Simulation summary

| Formula | Symmetry | Case | Functional | Average Al–N bond length over 4 bonds to the defect Al [Å] |
|---|---|---|---|---|
| wurtzite GaN | P63mc | Al on Ga's site, charge 0, C3v symmetry | HSE06 at r2SCAN's lattice | 1.899 |